Computed values

RhMg4La in #51 | DFT-r2SCAN | interband ε2 (0.5 eV) 92 | interband ε2 (0.75 eV) 52 | interband ε2 (1 eV) 42 | interband ε2 (1.25 eV) 30 | interband ε2 (1.5 eV) 21 | interband ε2 (2 eV) 13
BiAg5Se6 in #12 | DFT-r2SCAN | interband ε2 (3 eV) 11 | interband ε2 (5 eV) 6.5
MoNb3Ta4 in #123 | DFT-r2SCAN | interband ε2 (0.5 eV) 49 | interband ε2 (0.75 eV) 16 | interband ε2 (1 eV) 11 | interband ε2 (1.25 eV) 11 | interband ε2 (1.5 eV) 12 | interband ε2 (2 eV) 14
BaIn2Sb in P4mm | r2SCAN+rVV10 | interband ε2 (0.5 eV) 0.00 | interband ε2 (0.75 eV) 0.46 | interband ε2 (1 eV) 8.5 | interband ε2 (1.25 eV) 18 | interband ε2 (1.5 eV) 18 | interband ε2 (2 eV) 16
Ag2Pd5Mg in #139 | DFT-r2SCAN | interband ε2 (0.5 eV) 77 | interband ε2 (0.75 eV) 51 | interband ε2 (1 eV) 44 | interband ε2 (1.25 eV) 33 | interband ε2 (1.5 eV) 24 | interband ε2 (2 eV) 16
Al28Ta in #217 | DFT-r2SCAN | interband ε2 (0.5 eV) 330 | interband ε2 (0.75 eV) 216 | interband ε2 (1 eV) 143 | interband ε2 (1.25 eV) 99 | interband ε2 (1.5 eV) 68 | interband ε2 (2 eV) 31
PtPd6CaSr2B2 in #166 | DFT-r2SCAN | interband ε2 (0.5 eV) 57 | interband ε2 (0.75 eV) 53 | interband ε2 (1 eV) 35 | interband ε2 (1.25 eV) 35 | interband ε2 (1.5 eV) 20 | interband ε2 (2 eV) 16
In3RhBa in #65 | DFT-r2SCAN | interband ε2 (3 eV) 12 | interband ε2 (5 eV) 6.8